Computed values

B3PW91 predicts that Bi3InTe6 in Cm has a calculated widest band gap in the vicinity of the Fermi level of 0.863 eV and a calculated HOMO-LUMO gap of 0.863 eV.
r2SCAN predicts that the neutral O_i defect in YCuF6 in #148 (32-atom simulation cell) has a calculated widest band gap in the vicinity of the Fermi level of 3.150 eV.
evGW0@r2SCAN predicts that the Se_Zn defect in gahnite (zinc aluminate) (25% Se substitution) has a calculated widest band gap in the vicinity of the Fermi level of 4.584 eV and a calculated HOMO-LUMO gap of 4.584 eV.
Measurements on Si0.8C0.2 (alloy, amorphous) find a band gap of 2.0 eV (film, plasma-deposited from SiH4 and C2H4). HSE06 gives the As_Si defect (site 4 of 5) in Si4C in #5 (sublattice concentration 1/32) a calculated widest band gap in the vicinity of the Fermi level of 0.899 eV and a calculated HOMO-LUMO gap of 0.000 eV.
HSE06 gives ordered In0.25Al0.75P0.25As0.75 in #6 a calculated widest band gap in the vicinity of the Fermi level of 2.058 eV and a calculated HOMO-LUMO gap of 2.058 eV.
HSE06 gives the neutral H_i defect in Al3PAs2 in #119 (30-atom simulation cell) (remark: doubtful: a hybrid seldom loses a moment, so this one has probably kept a false state from its start) a calculated widest band gap in the vicinity of the Fermi level of 1.592 eV, a calculated HOMO-LUMO gap of 0.000 eV, a total spin magnetic moment of the cell of 0.000 μB and a largest single-site spin moment (m_max) of 0.000 μB.
AM05 predicts that the N_S defect (site 2 of 8) in BeCdZn2S4 in #8 (12.5% N substitution) has a calculated widest band gap in the vicinity of the Fermi level of 1.609 eV and a calculated HOMO-LUMO gap of 0.000 eV.
DD-r2SCANH predicts that ordered Mg1.5Zn0.5SnO3 in #6 has a calculated widest band gap in the vicinity of the Fermi level of 3.683 eV and a calculated HOMO-LUMO gap of 3.683 eV.